| Compound | Symmetry | System | Theory | Remark | Result |
|---|---|---|---|---|---|
| ordered ZrS₀.₅Se₀.₅Te | #6 | two-dimensional structure, 2-layer-thick film | HSE06+D3(BJ) | doubtful | theoretical band gap 0.3 eV |
| Nb₂In₅ | - | (100) surface slab, approx. thickness 10 Å, Al instead of the outermost In | DFT-r2SCAN | - | workfunction 4.1 eV |
| In2GaAlAs4 | I-42m | neutral In interstitial, 40-atom cell, from the pure elements | DFT-r2SCAN | doubtful | formation enthalpy 2.8 eV |
| ordered In₀.₅Al₀.₅As₀.₅Sb₀.₅ | #160 | neutral Al vacancy (VAl), 28-atom supercell | DFT-PBEsol | doubtful: the moment doesn't fit the electron count, so bands are partly filled on this k-mesh | total spin magnetic moment of the cell 0.505 μB; largest atomic spin magnetic moment 0.043 μB |
| Au₈Ag | #139 | (110) face, 12.2 Å thick film | MS0 | doubtful: it includes the strain energy of another functional's geometry | surface energy σ 1.1 J/m2 |
| CsCrTe2 | R3m | neutral Cs vacancy, 28-atom cell | DFT-PBEsol | doubtful: the moment doesn't fit the electron count, so bands are partly filled on this k-mesh | total spin magnetic moment of the cell 20.44 μB; largest atomic spin magnetic moment 3.155 μB |
| PtAu3 | Pmm2 | neutral Au vacancy (site 1 of 3), 32-atom cell, Pt-rich | DFT-PBEsol | - | formation enthalpy 0.6 eV |
| Sn2Te2Se | - | Br substituting for Se in a sheet, 1 in 7 | DFT-HSE06 | - | substitution energy E_sub -0.3 eV |
| Rb₅H₃Cl₂ | #12 | - | HSE12s | - | theoretical band gap 4.1 eV |
| InGa3Se3S | - | sheet | DFT-HSE06 | - | conduction band minimum below the vacuum level 3.8 eV |
| Cs₃AuGe₄ | #59 | (100) face, 17.8 Å thick film | SevenNet-0 (machine-learned potential) | - | surface energy σ 0.1 J/m2 |
| ErAu₄ | #87 | (110) face, 9.4 Å thick film | DFT-PBEsol | - | net spin moment 0.5 Bohr magnetons per atom |
| FeCu₂Al₄ | #166 | (0001) face, 19.7 Å thick film | PBEsol+SOC | - | N(E) within ~0.2 eV of EF 0.448 states/eV per atom; largest atomic spin magnetic moment 0.587 μB; maximum absolute site-resolved orbital moment m_orb 0.019 μB |
| Sr₂Pd₄Zn₃Al | #115 | neutral Zn vacancy (VZn) (5-fold site), 30-atom supercell | DFT-HSE06 | - | N(E) within ~0.4 eV of EF 0.311 states/eV per atom |
| Co₂FeSi | #225 | - | PBEsol+DMFT | - | largest local d moment surviving at long times in the paramagnet 2.482 μB; maximum instantaneous local moment of a d shell 2.696 μB |
| Sc₃SiSe | #11 | - | DFT-PBEsol | - | enthalpy of formation -1.0 eV atom⁻¹ |
| NpOI | P4/nmm | sheet, 1 layer | rVV10+SOC | doubtful | N(E) within ~0.2 eV of EF 1.245 states/eV per atom |
| ordered Na₂AgI₀.₅Cl₂.₅ | #12 | - | DFT-PBEsol | - | bulk modulus B0 32 GPa |
| A15 V₃Ir | #223 | Zr substitutional on vanadium (Zr_V), 1 in every 24 substituted | DFT-HSE06 | - | N(E) within ~0.4 eV of EF 0.414 states/eV per atom |
| ZnAlSbTe | #160 | (112̄0) face, 6.5 Å thick film | DFT-HSE06 | - | avg. NN distance rNN 2.625 Å; slab thickness between the outermost nuclei 4.898 Å; shortest interatomic distance 2.604 Å |
| Ba₂Sn₃O₈ | #12 | (110) face, 17.1 Å thick film | optPBE-vdW | - | conduction band minimum below the vacuum level 3.1 eV |
| Hf₃Pt₂Se₁₀ | #12 | two-dimensional structure, 2-layer-thick film | rVV10 | - | conduction band minimum below the vacuum level 5.0 eV |
| VOF2 | Imm2 | sheet, 3 layers | BEEF-vdW | - | net spin moment 0.2 Bohr magnetons per atom |
| Mg₄ZrNb₃N₈ | #166 | neutral interstitial N (Nᵢ), 32-atom supercell | mBEEF | - | N(E) within ~0.4 eV of EF 0.257 states/eV per atom |
| YAuSi | #187 | (112̄0) face, 10.7 Å thick film | DFT-HSE06 | doubtful | workfunction 4.1 eV |
| BaHfAu₂Ga₂ | #187 | (112̄0) face, 8.9 Å thick film | WC | - | workfunction 3.2 eV |
| gamma-MoNi₃ | - | - | DFT-r2SCAN | - | enthalpy of formation -0.1 eV atom⁻¹ |
| Hf₂Co₃Si₄ | #14 | (001) face, 4.8 Å thick film | DFT-r2SCAN | - | surface energy σ 2.4 J/m2 |
| TiV₅W₂ | #139 | Zr substitutional on Ti (Zr_Ti), 1 in every 4 substituted | rev-vdW-DF2 | doubtful: it includes the strain energy of another functional's geometry | substitution energy E_sub 0.7 eV |
| Pd₅SnTeSe | #65 | - | r²SCAN+D3(BJ) | - | enthalpy of formation -0.4 eV atom⁻¹ |
| Ga8TeSe4S3 | P3m1 | Cd substituting for Ga (site 1 of 8), 1 in 24 | r²SCAN+rVV10 | - | substitution energy E_sub 0.8 eV |
| P₂S₅ | #15 | As substitutional on S (AsS) (site 2 of 3), 1 in every 40 substituted | r²SCAN+rVV10 | - | total spin magnetic moment of the cell 1 μB; largest atomic spin magnetic moment 0.273 μB |